Calculated properties

Compound & Space group & Theory & Result \\
\hline
F3 Hg1 Na1 & R3c, no. 161 & DFT-PBEsol & C$_{33}$ 46.11 GPa; C$_{44}$ 16.69 GPa; polycrystalline Poisson's ratio ν (Hill average) 0.358; polycrystalline P-wave velocity 3.233 km/s; transverse elastic wave velocity in the polycrystal 1.521 km/s; Debye temperature from elastic constants 206.5 K \\
Ir3 Mg4 Pd3 Ta2 & P4/mmm, no. 123 & DFT-PBEsol & C$_{33}$ 169.8 GPa; C$_{44}$ 101.5 GPa; polycrystalline Poisson's ratio ν (Hill average) 0.301; polycrystalline P-wave velocity 4.382 km/s; transverse elastic wave velocity in the polycrystal 2.337 km/s; Debye temperature from elastic constants 312.8 K \\
Al4 As3 Ga1 P2 & I$\bar{4}$m2, no. 119 & DFT-HSE06 & C$_{33}$ 126.9 GPa; C$_{44}$ 61.42 GPa; polycrystalline Poisson's ratio ν (Hill average) 0.247; empirically estimated Vickers hardness 7.288 GPa; polycrystalline P-wave velocity 6.379 km/s; transverse elastic wave velocity in the polycrystal 3.696 km/s \\
CsRbPtC2 & P3m1 & HISS+SOC & C$_{33}$ 290.2 GPa; C$_{44}$ 5.16 GPa; polycrystalline Poisson's ratio ν (Hill average) 0.311 \\